Computed values

When a surface Ti atom (bonded to 5 N, and to N of the adsorbate; level with the adsorbate-free surface's top heavy atom; one of 2 alike) beside the adsorbed product of the step SiH(NMe2)3 → SiH(NMe2)2* + NMe2* on clean TiN(100) (areal coverage of 0.86 per square nanometer) is calculated with r²SCAN ΔSCF on r²SCAN+rVV10 geometries (remark: its lab check passed, but had no case like this; the program warned about the relaxation's electronic state; its calibration, in a metal, may not carry over; the product may have lower forms), the core-level Ti 2p3/2 binding energy (from the Fermi level, calibrated to one measured line) is 454.99 eV.